First-principles data

Task: estimate the PBEsol result for wurtzite GaN with Sb on 25% of the cation sites (stress-free, one quasi-random Ga36Sb12N48 cell) (remark: not checked against measurements; the gap is narrow, which makes responses unsure).
Answer: κ⊥ (static, perpendicular to c, fixed strain) 23.80 and static dielectric tensor component ε33 at fixed strain 21.13

Q: What does HSE06 give for wurtzite AlN with Mg on 12.5% of the cation sites and Zr on 12.5% of the cation sites, with the dopants filling adjacent basal planes in turn (stress-free, Al36Mg6Zr6N48 cell)?
A: The κ⊥ (static, perpendicular to c, fixed strain) is 9.05 and the static dielectric tensor component ε33 at fixed strain is 9.98.

Task: estimate the LDA result for wurtzite-structure GaN containing 8.33 at.% zinc and 8.33 at.% zirconium relative to total cations ((0001) film at 0% biaxial strain, one quasi-random Ga40Zn4Zr4N48 cell) (remark: not checked against measurements).
Answer: κ⊥ (static, perpendicular to c, fixed strain) 10.65 and static dielectric tensor component ε33 at fixed strain 13.29

Task: estimate the PBEsol result for wurtzite-structure AlN containing 12.5 at.% beryllium and 12.5 at.% tin relative to total cations (stress-free, one quasi-random Al36Be6Sn6N48 cell).
Answer: κ⊥ (static, perpendicular to c, fixed strain) 9.64 and static dielectric tensor component ε33 at fixed strain 11.40

Task: estimate the HSE06 result for wurtzite-structure AlN containing 4.17 at.% magnesium and 4.17 at.% germanium relative to total cations (stress-free, one quasi-random Al44Mg2Ge2N48 cell).
Answer: κ⊥ (static, perpendicular to c, fixed strain) 7.80 and static dielectric tensor component ε33 at fixed strain 9.20

Task: estimate the HSE06 result for wurtzite AlN with Gd on 41.7% of the cation sites (stress-free, one quasi-random Al28Gd20N48 cell).
Answer: κ⊥ (static, perpendicular to c, fixed strain) 11.79 and static dielectric tensor component ε33 at fixed strain 14.62

Task: estimate the PBEsol result for wurtzite AlN with Sc on 41.7% of the cation sites ((0001) film at 0% biaxial strain, one quasi-random Al28Sc20N48 cell) (remark: not checked against measurements).
Answer: κ⊥ (static, perpendicular to c, fixed strain) 10.35 and static dielectric tensor component ε33 at fixed strain 15.43

Task: estimate the r2SCAN+rVV10 result for wz-AlN with Sc on 33.3% of all cation sites, ordered into alternate cation layers along c (stress-free, Al32Sc16N48 cell).
Answer: κ⊥ (static, perpendicular to c, fixed strain) 9.61 and static dielectric tensor component ε33 at fixed strain 11.42

Q: What does r2SCAN+rVV10 give for wurtzite-structure AlN containing 8.33 at.% calcium and 8.33 at.% zirconium relative to total cations ((0001) film at +3% biaxial strain, one quasi-random Al40Ca4Zr4N48 cell) (remark: not checked against measurements)?
A: The κ⊥ (static, perpendicular to c, fixed strain) is 9.60 and the static dielectric tensor component ε33 at fixed strain is 12.38.

Task: estimate the PBEsol result for wurtzite-structure AlN containing 8.33 at.% magnesium and 8.33 at.% titanium relative to total cations ((0001) film at -2% biaxial strain, one quasi-random Al40Mg4Ti4N48 cell) (remark: not checked against measurements).
Answer: κ⊥ (static, perpendicular to c, fixed strain) 8.85 and static dielectric tensor component ε33 at fixed strain 11.05

Q: What does r²SCAN give for wurtzite AlN alloyed with B at 25% of cation sites, with B filling contiguous (0001) planes in turn (stress-free, Al36B12N48 cell)?
A: The κ⊥ (static, perpendicular to c, fixed strain) is 8.00 and the static dielectric tensor component ε33 at fixed strain is 8.96.

Task: estimate the r²SCAN result for wurtzite Al0.75Sc0.25N carrying Ca on the cation sublattice at 2.08% site occupancy and O on the anion sublattice at 2.08% site occupancy (stress-free, one quasi-random Al35Sc12CaN47O cell).
Answer: κ⊥ (static, perpendicular to c, fixed strain) 9.16 and static dielectric tensor component ε33 at fixed strain 12.25

Q: What does HSE06 give for wurtzite AlN with Ca on 33.3% of the cation sites and V on 16.7% of the cation sites (stress-free, one quasi-random Al24Ca16V8N48 cell)?
A: The κ⊥ (static, perpendicular to c, fixed strain) is 13.58 and the static dielectric tensor component ε33 at fixed strain is 13.81.

Task: estimate the r2SCAN+rVV10 result for wurtzite GaN with 8.33% Y on the cation sublattice ((0001) film at -3% biaxial strain, one quasi-random Ga44Y4N48 cell) (remark: not checked against measurements).
Answer: κ⊥ (static, perpendicular to c, fixed strain) 9.54 and static dielectric tensor component ε33 at fixed strain 10.95

Q: What does HSE06 give for wurtzite GaN with La on 16.7% of the cation sites (stress-free, one quasi-random Ga40La8N48 cell) (remark: not checked against measurements)?
A: The κ⊥ (static, perpendicular to c, fixed strain) is 12.09 and the static dielectric tensor component ε33 at fixed strain is 13.94.

Q: What does r2SCAN+rVV10 give for wurtzite AlN with 50% Sc on the cation sublattice ((0001) film at +1% biaxial strain, one quasi-random Al24Sc24N48 cell) (remark: not checked against measurements)?
A: The κ⊥ (static, perpendicular to c, fixed strain) is 10.43 and the static dielectric tensor component ε33 at fixed strain is 21.55.

Task: estimate the LDA result for Sn-doped wurtzite ZnO with Sn on 4.17% of cation sites and charge-compensating vacancies on 4.17% of cation sites (stress-free, one quasi-random Zn44Sn2O48 cell) (remark: not checked against measurements; the gap is narrow, which makes responses unsure).
Answer: κ⊥ (static, perpendicular to c, fixed strain) 9.80 and static dielectric tensor component ε33 at fixed strain 12.24

Task: estimate the LDA result for wurtzite BeO with 50% Zn on the cation sublattice (stress-free, one quasi-random Be24Zn24O48 cell) (remark: not checked against measurements).
Answer: κ⊥ (static, perpendicular to c, fixed strain) 8.43, static dielectric tensor component ε33 at fixed strain 9.17, basal-plane high-frequency permittivity ε∞,11, 3 ∥ c 3.78 and ε∞,∥ 3.87

Task: estimate the LDA result for wurtzite-structure AlN containing 12.5 at.% calcium and 12.5 at.% silicon relative to total cations (stress-free, one quasi-random Al36Ca6Si6N48 cell).
Answer: κ⊥ (static, perpendicular to c, fixed strain) 9.17 and static dielectric tensor component ε33 at fixed strain 10.34

Task: estimate the HSE06 result for wurtzite-structure GaN containing 12.5 at.% calcium and 12.5 at.% silicon relative to total cations (stress-free, one quasi-random Ga36Ca6Si6N48 cell) (remark: not checked against measurements).
Answer: κ⊥ (static, perpendicular to c, fixed strain) 10.19 and static dielectric tensor component ε33 at fixed strain 10.84

Q: What does r2SCAN+rVV10 give for wurtzite AlN with Mg on 8.33% of the cation sites and Si on 8.33% of the cation sites ((0001) film at +2% biaxial strain, one quasi-random Al40Mg4Si4N48 cell) (remark: not checked against measurements)?
A: The κ⊥ (static, perpendicular to c, fixed strain) is 8.34 and the static dielectric tensor component ε33 at fixed strain is 9.71.

Q: What does LDA give for Si-doped wurtzite AlN with Si on 6.25% of cation sites and charge-compensating vacancies on 2.08% of cation sites ((0001) film at +3% biaxial strain, one quasi-random Al44Si3N48 cell) (remark: not checked against measurements)?
A: The κ⊥ (static, perpendicular to c, fixed strain) is 8.79 and the static dielectric tensor component ε33 at fixed strain is 10.57.

Q: What does r2SCAN+rVV10 give for Zr-doped wurtzite GaN with Zr on 18.8% of cation sites and charge-compensating vacancies on 6.25% of cation sites (stress-free, one quasi-random Ga36Zr9N48 cell) (remark: not checked against measurements)?
A: The κ⊥ (static, perpendicular to c, fixed strain) is 11.46 and the static dielectric tensor component ε33 at fixed strain is 18.95.

Q: What does r²SCAN give for In-doped wurtzite ZnO with In on 4.17% of cation sites and charge-compensating vacancies on 2.08% of cation sites (stress-free, one quasi-random Zn45In2O48 cell) (remark: not checked against measurements)?
A: The κ⊥ (static, perpendicular to c, fixed strain) is 9.03 and the static dielectric tensor component ε33 at fixed strain is 11.06.

Q: What does r²SCAN give for wurtzite Al0.75Sc0.25N with Si on 6.25% of the cation sites and compensating vacancies on 2.08% of the cation sites (stress-free, one quasi-random Al32Sc12Si3N48 cell)?
A: The κ⊥ (static, perpendicular to c, fixed strain) is 9.29 and the static dielectric tensor component ε33 at fixed strain is 12.24.

Task: estimate the r²SCAN result for wurtzite Ga0.75Sc0.25N with 16.7% Lu on the cation sublattice (stress-free, one quasi-random Ga28Sc12Lu8N48 cell) (remark: not checked against measurements).
Answer: κ⊥ (static, perpendicular to c, fixed strain) 10.89 and static dielectric tensor component ε33 at fixed strain 14.48

Q: What does LDA give for wurtzite-structure AlN containing 25 at.% beryllium and 25 at.% silicon relative to total cations (stress-free, one quasi-random Al24Be12Si12N48 cell)?
A: The κ⊥ (static, perpendicular to c, fixed strain) is 9.13 and the static dielectric tensor component ε33 at fixed strain is 10.34.

Task: estimate the r²SCAN result for wurtzite AlN with 83.3% Ga on the cation sublattice (stress-free, one quasi-random Ga40Al8N48 cell).
Answer: κ⊥ (static, perpendicular to c, fixed strain) 9.27 and static dielectric tensor component ε33 at fixed strain 10.31

Task: estimate the PBEsol result for wurtzite GaN with 8.33% Gd on the cation sublattice ((0001) film at +2% biaxial strain, one quasi-random Ga44Gd4N48 cell) (remark: not checked against measurements).
Answer: κ⊥ (static, perpendicular to c, fixed strain) 11.48 and static dielectric tensor component ε33 at fixed strain 12.86

Task: estimate the PBEsol result for wurtzite Al0.75Sc0.25N with compensating vacancies on 2.08% of the cation sites and compensating vacancies on 2.08% of the N sites (stress-free, one quasi-random Al35Sc12N47 cell).
Answer: κ⊥ (static, perpendicular to c, fixed strain) 9.73 and static dielectric tensor component ε33 at fixed strain 14.07

Task: estimate the PBEsol result for wurtzite AlN with Ca on 6.25% of the cation sites and compensating vacancies on 2.08% of the N sites (stress-free, one quasi-random Al45Ca3N47 cell).
Answer: κ⊥ (static, perpendicular to c, fixed strain) 8.92 and static dielectric tensor component ε33 at fixed strain 11.95

Task: estimate the LDA result for wurtzite GaN with 8.33% In on the cation sublattice (stress-free, one quasi-random Ga44In4N48 cell) (remark: not checked against measurements).
Answer: κ⊥ (static, perpendicular to c, fixed strain) 10.01 and static dielectric tensor component ε33 at fixed strain 11.05